First-principles data

formula & symmetry & system & theory & remark & result \\
\hline
anatase TiO$_2$ with 2 Ti replaced by Te in a supercell of 8 formula units & - & one quasi-random cell, stress-free, space group P-1, the ideal anatase cell's axes a ≤ b & LDA & the same calculation in PBEsol on the r2SCAN+rVV10 structure missed its lab check & high-frequency dielectric constant along a 5.63; high-frequency dielectric constant along b 6.37; ε^∞_cc 6.30 \\
monoclinic HfO2 & P21/c & Cu on Hf's site, charge 0, spin 1/2, about C1 symmetry & PBEsol on HSE06 geometries & a lower, rearranged state exists & total net spin on copper atoms 0.00 electrons; total net spin on hafnium atoms -0.02 electrons; total net spin on oxygen atoms 1.02 electrons \\
polar orthorhombic (Pca21) ZrO2 with Y on 6.25% of the cation sites and compensating vacancies on 1.56% of the O sites & - & (111) film at -2% biaxial strain, one quasi-random Zr30Y2O63 cell & LDA & not checked against measurements & average low-frequency dielectric constant at constant strain 24.7; out-of-plane static dielectric constant at fixed strain 24.8; mean high-frequency relative permittivity 5.41; κ along the long axis a (static, fixed strain) 20.2; static dielectric constant along b at fixed strain 25.1; clamped static relative permittivity along the polar axis c 28.7 \\
amorphous SiO$_2$ with a methylated surface, used as a model of SiOCH, having 2.8 Si-CH$_3$ and 1.4 OH per square nanometer & - & reaction O-H* + SiMe3(OMe) → O-SiMe3* + MeOH (SiMe3(OMe) = methoxytrimethylsilane), 1.45 nm² cell & r2SCAN+rVV10 & not checked against measurements; one patch of a glass that a learned potential made; the slab may have a lower form & reaction energy to the adsorbed products, relative to the separated reactants -0.89 eV; E(separated products) − E(separated reactants) -0.43 eV; energy of desorption of the volatile product 0.46 eV \\
zinc-blende InP & F-43m & interstitial Mo & r2SCAN+rVV10 with HSE06 band edges & a lower state may be missing; a charge may not be stable; a further charge may be stable & maximum stable charge state, q$_{max}$ 3 e \\
Cl–Si(100)(2×1) with one Si–Cl bond per dimer atom & - & C atom (in C2H4; bonded to 2 H and C, and to Si of the surface; one of 2 alike) of reacted C2H4 (inserted into a surface Si-Si bond), coverage 0.85 per nm² & r2SCAN on r2SCAN+rVV10 geometries & other products may be lower & ground-state q$_{Bader}$(C) -0.61 e; final-state partial charge on C from Bader analysis, including the charge of the core hole -1.36 e; gain in QTAIM electron population of the adsorbate due to the core hole (exaggerates the charge transfer) 0.41 \\
gas-phase reaction [Y(NHMe)3]2 → 2 Y(NHMe)3 & - & - & ωB97M-V//PBE0-D3(BJ) & not checked against measurements & dissociation enthalpy at 298 K 249.3 kJ mol⁻¹; Gibbs free energy change of the reaction at 298 K and 1 bar 195 kJ mol⁻¹; Gibbs free energy change of the reaction at 500 K and 1 bar 154 kJ mol⁻¹; Gibbs free energy change of the reaction at 700 K and 1 bar 114 kJ mol⁻¹ \\
Zn at the interface of a Σ13 (320)[001] symmetric tilt bicrystal of fcc Cu & - & substituting for Cu, 1.45 solute atoms per nm² & r2SCAN + Landauer transport & this method missed its lab check on pure metals' clean boundaries; may not be converged & impurity-induced excess boundary resistance (resistance × area) -0.007 fΩ m²; RA product 0.111 fΩ m²; mean probability of electron backscattering at the interface 11.4 %; conductance per area from the Landauer formula 1.032 ×10¹⁵ S/m² \\
4H-carborundum & - & C-on-Si antisite defect adjacent to H at an interstitial site, on the hexagonal site of Si, net spin 0 μB at charge +1 and 1 μB at charge 0, in a metastable form at charge +1 & HISS & such barriers missed their lab check, and real ones can be far lower & electron capture barrier E$_b$ (classical, CCD, initial charge state q = +1) 2.40 eV; Marcus electron-capture barrier, q = +1 1.85 eV; classical hole capture barrier at charge 0 from the configuration coordinate diagram 1.04 eV; E$_b$ (Marcus), hole capture, q = 0 1.04 eV \\
electron ionization of gaseous MoF$_5$(NH$_2$) with neutral loss of MoF$_5$ to leave NH$_2$⁺ and 2 free electrons & - & - & ωB97M-V//ωB97X-D3(BJ) & not checked against measurements & 0 K thermochemical threshold energy 13.12 eV \\
OH-covered Cu$_2$O(100) (5.6 bridging OH per nm²), a model for native Cu oxide & - & bis(ethylcyclopentadienyl)ruthenium adsorbed on a full inhibitor layer of acetylacetone (enol) (bound by Hacac + OH* → C5H7O2* + H2O; 2.8 per nm²), 1.43 nm² cell, gas at 10 Pa & transition-state theory on optB88-vdW//r2SCAN+rVV10 & not checked against measurements; with estimated vibrations & log₁₀ of the equilibrium fractional surface coverage of the undissociated molecule at 250 °C, reactions excluded -7.2 \\
amorphous oxide with a metal composition of In:Ga:Zn = 1:3:6 & - & O atom (bonded to 1 In and 2 Zn; 2.22 Å from the defect) at interstitial H (charge +1; as a hydroxyl; nearest metals Zn at 2.5 Å, In at 2.5 Å, Zn at 2.8 Å, In at 2.8 Å and Zn at 2.8 Å) & r²SCAN & not checked against measurements; a learned potential made the glass; without the cell's charged background, about 0.2 eV higher per unit of positive charge; with the core hole its sign may differ & initial-state contribution to the O 1s binding energy shift from the average over O atoms in the defect-free film -0.07 eV; O 1s binding energy shift in the initial-state approximation, relative to the same atom without the defect 0.26 eV \\
Cr⁻ + O channel of DEA to gaseous CrO & - & - & CCSD(T)//ωB97X-D3(BJ) & not checked against measurements; some of this molecule's thresholds have a large triples correction & 0 K thermochemical threshold energy 3.95 eV \\
monoclinic zirconium oxide & P2$_1$/c, monoclinic & Ge atom occupying a Zr lattice site adjacent to the O self-interstitial, charge -2, on the O site with 3 Zr at 2.05 to 2.16 Å, atom: Ge with 4 O at 1.80 to 1.84 Å, part of the defect & PBEsol ΔSCF on r2SCAN geometries & such values missed their lab check & ΔE$_B$(Ge 2p) relative to Ge_Zr (q = 0) 0.01 eV \\
wurtzite AlN alloyed with Zn and Zr at 16.7% and 16.7% of the cation sites, respectively & - & (0001) film at -1% biaxial strain, one quasi-random Al32Zn8Zr8N48 cell, single domain & r2SCAN+rVV10 & not checked against measurements & stiffness matrix element C11 323 GPa; stiffness matrix element C12 152 GPa; stiffness matrix element C13 126 GPa; stiffness matrix element C33 290 GPa; stiffness matrix element C44 87 GPa \\
decomposition of adsorbed CCC to adsorbed C2 and adsorbed atomic carbon over the Si-terminated (011) surface of MnP-structured RhSi (lattice constants b < a < c) & - & - & rev-vdW-DF2 & - & breaking C–C bond length in the transition state 2.33 Å; TS imaginary mode frequency with a frozen slab (absolute value) 225 cm-1; transition-state net Bader charge of the adsorbate -1.98 e; zero-point vibrational energy correction to the forward reaction barrier -0.07 eV \\
CH$_2$NCH on the Hf/N-terminated (100) surface of HfN & - & - & rev-vdW-DF2 & this method missed its lab check; the program warned about an electronic state & E$_f$ [CH$_4$(g)/NH$_3$(g)/H$_2$(g) reference] 2.58 eV \\
amorphous Si$_3$N$_4$ with surface densities of 4.3 NH$_2$ and 4.3 NH per nm² & - & acetic acid adsorbed, 1.16 nm² cell & transition-state theory on r2SCAN+rVV10 & not checked against measurements; one patch of a glass that a learned potential made; the slab has a lower form & Arrhenius E$_a$ for molecular desorption at 250 °C 0.95 eV; log10 of the prefactor of molecular desorption in s⁻¹ at 250 °C 18.2; lg(k$_{des}$/s⁻¹), molecular desorption, T = 150 °C 6.9; lg(k$_{des}$/s⁻¹), molecular desorption, T = 250 °C 9.0; lg(k$_{des}$/s⁻¹), molecular desorption, T = 350 °C 10.5; lg(k$_{des}$/s⁻¹), molecular desorption, T = 450 °C 11.5 \\
CH$_2$NH* on Ir(111) & - & - & detailed balance with unit sticking on RPBE//rev-vdW-DF2 & the same calculation in rev-vdW-DF2 missed its lab check on binding energies & common logarithm of the desorption rate coefficient k$_{des}$ in s⁻¹ at 200 °C 8.4; common logarithm of the desorption rate coefficient k$_{des}$ in s⁻¹ at 300 °C 10.1; common logarithm of the desorption rate coefficient k$_{des}$ in s⁻¹ at 400 °C 11.2 \\
single rhodium adatom on rhodium (111) with tin on a quarter of the top-layer lattice sites & - & - & PBEsol & the added element's arrangement is assumed & d$_{min}$(adatom–Rh) at the saddle point of the lowest-energy hopping path 2.36 Å; h$_{TS}$ of the easiest hop (zero at the clean surface's outermost atom) 1.63 Å; q$_{Bader}$ at the saddle point of the easiest hop -0.15 e; magnitude of the adatom's Hirshfeld spin moment at the transition state of the lowest-barrier hop 0.00 μ_B \\
isolated Fe⁰–Sb⁰ atom pair & - & lowest electronic state found & scalar-relativistic r2SCAN & - & highest occupied orbital eigenvalue ε$_H$ at 0.3 Å -5.01 eV; highest occupied orbital eigenvalue ε$_H$ at 0.35 Å -3.74 eV; highest occupied orbital eigenvalue ε$_H$ at 0.4 Å -4.79 eV; highest occupied orbital eigenvalue ε$_H$ at 0.45 Å -5.61 eV; highest occupied orbital eigenvalue ε$_H$ at 0.5 Å -5.35 eV; highest occupied orbital eigenvalue ε$_H$ at 0.6 Å -4.57 eV \\
NO_ads → N_ads + O_ads on RuAl(100), Al-terminated & - & - & harmonic transition-state theory on r2SCAN+rVV10//rev-vdW-DF2 & the same calculation in rev-vdW-DF2 missed its lab check on barriers & decadic logarithm of the forward rate coefficient in s⁻¹ at 200 °C 12.6; decadic logarithm of the forward rate coefficient in s⁻¹ at 300 °C 12.6; decadic logarithm of the forward rate coefficient in s⁻¹ at 400 °C 12.7; log10(k$_{rev}$/s⁻¹) at 300 °C, per site at unit coverages -3.3 \\
gaseous HfCp(OH)⁺ & - & doublet, cation of: (cyclopentadienyl)(hydroxo)hafnium & ωB97X-D3(BJ) & - & net atomic charge of hafnium in the Hirshfeld scheme 0.89 e; Hirshfeld fragment charge of Cp 0.22 e; Hirshfeld charge on the OH ligand -0.12 e; Hirshfeld spin population on the Hf atom 0.88; cyclopentadienyl ligand spin population from Hirshfeld analysis 0.11; Hirshfeld spin population of the OH ligand 0.01 \\
the gas-phase reaction AlH(CH3)I → AlI + CH4 & - & - & rev-vdW-DF2//PBE0-D3(BJ) & not checked against measurements & enthalpy change for the reaction at 298 K 46.7 kJ mol⁻¹ \\